Task: estimate the HSE12s result for TiNb3C3 (space group R3m, no. 160).
Answer: DOS within ~0.2 eV of EF 0.508 states/eV per atom

Task: estimate the r²SCAN+SOC result for LaMn2Sb2 (space group P-3m1, no. 164).
Answer: DOS within ~0.2 eV of EF 0.493 states/eV per atom, largest atomic spin magnetic moment 3.963 μ_B and largest orbital moment magnitude on any atom 0.014 μ_B

Q: What does GGA-PBEsol give for Cr2MoVN4 (space group P3m1) (+0.8% biaxial strain in the (0001) plane)?
A: The DOS within ~0.2 eV of EF is 0.546 states/eV per atom, the energy difference ΔE with respect to the unstrained lattice is 2.453 meV/atom and the direction-averaged in-plane stress σip (positive for tension) is 5.769 GPa.

Q: What does HSE06 give for Co2C (space group Pnnm, no. 58) (+2.4% uniaxial strain along [100])?
A: The DOS within ~0.2 eV of EF is 0.486 states/eV per atom, the energy difference ΔE with respect to the unstrained lattice is 3.949 meV/atom and the stress along the uniaxial loading direction (positive for tension) is 6.143 GPa.

Q: What does LDA give for Ti2AgPdGa2 (space group P-6m2, no. 187) (at 12 GPa)?
A: The DOS within ~0.2 eV of EF is 0.692 states/eV per atom.

Q: What does HSE06 give for HfMo4 (space group R-3m)?
A: The DOS within ~0.2 eV of EF is 0.368 states/eV per atom, the Voigt–Reuss–Hill shear modulus is 98.84 GPa, the polycrystalline Young's modulus (Hill) is 260.3 GPa, the C11 is 360.0 GPa, the C12 is 168.5 GPa and the C13 is 189.2 GPa.

Q: What does GGA-PBEsol give for MgPd2Zn (space group Fm-3m)?
A: The DOS within ~0.2 eV of EF is 0.429 states/eV per atom and the average Fermi velocity is 7.015 10⁵ m/s.

Q: What does r²SCAN+rVV10 give for TaPtCu (space group P-6m2, no. 187)?
A: The DOS within ~0.2 eV of EF is 0.543 states/eV per atom, the average Fermi velocity is 5.774 10⁵ m/s, the unscreened plasma energy averaged over polarisation directions is 6.151 eV, the intraband plasma energy for polarisation parallel to the basal plane is 5.458 eV, the ħω_p,c is 7.343 eV and the direction-averaged ρλ is 8.636 10⁻¹⁶ Ω m².

Task: estimate the MS0 result for Zr2VC3 (space group I4/mmm, no. 139) (on the lattice of Zr2TiC3).
Answer: DOS within ~0.2 eV of EF 0.374 states/eV per atom

Q: What does r²SCAN give for AuCoP (space group F-43m, no. 216)?
A: The DOS within ~0.2 eV of EF is 0.395 states/eV per atom, the average Fermi velocity is 6.734 10⁵ m/s, the spin polarisation in the vicinity of the Fermi level is 7.04 % and the largest atomic spin magnetic moment is 1.581 μ_B.

Task: estimate the r²SCAN+SOC result for AgPt5 (space group P4/mmm, no. 123) (on the lattice of AgAl5).
Answer: DOS within ~0.2 eV of EF 1.239 states/eV per atom

Q: What does GGA-PBEsol give for Ca3PdAs4 (space group Immm, no. 71) (on the lattice of Sr3PdAs4)?
A: The DOS within ~0.2 eV of EF is 0.334 states/eV per atom.

Task: estimate the r²SCAN result for Ti2MoAl (space group P4/mmm, no. 123).
Answer: DOS within ~0.2 eV of EF 0.617 states/eV per atom, average Fermi velocity 3.804 10⁵ m/s, unscreened plasma energy averaged over polarisation directions 4.173 eV, intraband plasma energy for polarisation parallel to the basal plane 4.479 eV, ħω_p,c 3.482 eV and direction-averaged ρλ 12.49 10⁻¹⁶ Ω m²

Q: What does r²SCAN+D3(BJ) give for 1T-NbSe2 (+5.4% shear strain between [11-20] and [0001])?
A: The DOS within ~0.2 eV of EF is 0.599 states/eV per atom, the average Fermi velocity is 4.553 10⁵ m/s, the energy difference ΔE with respect to the unstrained lattice is 3.503 meV/atom and the shear component of the stress tensor is 0.904 GPa.

Q: What does LDA give for TaVMoRu (space group P4mm)?
A: The DOS within ~0.2 eV of EF is 0.468 states/eV per atom and the average Fermi velocity is 3.792 10⁵ m/s.

Q: What does LDA+SOC give for V2Ta3 (space group R-3m, no. 166)?
A: The DOS within ~0.2 eV of EF is 1.514 states/eV per atom.

Task: estimate the SCAN+rVV10 result for IrRh3 (space group P4/mmm).
Answer: DOS within ~0.2 eV of EF 1.101 states/eV per atom and average Fermi velocity 5.177 10⁵ m/s

Q: What does LDA give for Hf3Mo (space group Immm, no. 71)?
A: The DOS within ~0.2 eV of EF is 0.977 states/eV per atom and the average Fermi velocity is 3.846 10⁵ m/s.

Q: What does HSE03 give for W2CSi (space group Imm2)?
A: The DOS within ~0.2 eV of EF is 0.210 states/eV per atom and the average Fermi velocity is 5.087 10⁵ m/s.

Q: What does r²SCAN+SOC give for CaLaAg2As2 (space group P-3m1, no. 164) (on the lattice of CaLaPd2As2)?
A: The DOS within ~0.2 eV of EF is 0.312 states/eV per atom.

Q: What does GGA-PBEsol give for MnFe2Al3 (space group P4/mmm, no. 123) (at 12 GPa)?
A: The DOS within ~0.2 eV of EF is 0.930 states/eV per atom, the spin polarisation in the vicinity of the Fermi level is -64.46 % and the largest atomic spin magnetic moment is 2.007 μ_B.

Q: What does HSEsol+SOC give for LaCuSb (space group P63/mmc, no. 194)?
A: The DOS within ~0.2 eV of EF is 0.707 states/eV per atom.

Q: What does HSE06 give for HfNbP2 (space group R3m)?
A: The DOS within ~0.2 eV of EF is 0.488 states/eV per atom and the average Fermi velocity is 4.812 10⁵ m/s.

Q: What does r²SCAN+SOC give for SrMgZrPt2 (space group I-4m2, no. 119)?
A: The DOS within ~0.2 eV of EF is 0.669 states/eV per atom.

Task: estimate the mTASK result for PtPdSe4 (space group C2/m) (+1.5% biaxial strain in the (100) plane, other dimensions held).
Answer: DOS within ~0.2 eV of EF 0.264 states/eV per atom

Q: What does rVV10 give for Nb3Se2 (space group I4/mmm)?
A: The DOS within ~0.2 eV of EF is 0.459 states/eV per atom, the Voigt–Reuss–Hill shear modulus is 38.19 GPa, the polycrystalline Young's modulus (Hill) is 97.14 GPa, the C11 is 256.6 GPa, the C12 is 80.26 GPa and the C13 is 17.03 GPa.

Task: estimate the GGA-PBEsol result for HfNb2Si2C5 (space group R3m, no. 160) (remark: doubtful: the average over energy may be far from the value at the Fermi level itself, and can even change the other way).
Answer: DOS within ~0.2 eV of EF 0.369 states/eV per atom

Q: What does r²SCAN give for RuAl (space group P4mm, no. 99)?
A: The DOS within ~0.2 eV of EF is 0.667 states/eV per atom.

Q: What does HSE06 give for ordered Hf1.5Zr0.5Sn (space group P-4m2, no. 115)?
A: The DOS within ~0.2 eV of EF is 0.561 states/eV per atom.

Task: estimate the GGA-PBEsol result for V3C4 (space group Immm) (on the lattice of V3B4).
Answer: DOS within ~0.2 eV of EF 0.508 states/eV per atom

Task: estimate the WC result for NbAg4 (space group I4/m) (on the lattice of NbPd4).
Answer: DOS within ~0.2 eV of EF 0.992 states/eV per atom

Q: What does HSE06 give for SnMoS4 (space group Cm, no. 8) (+1.5% biaxial strain in the (100) plane)?
A: The DOS within ~0.2 eV of EF is 0.238 states/eV per atom.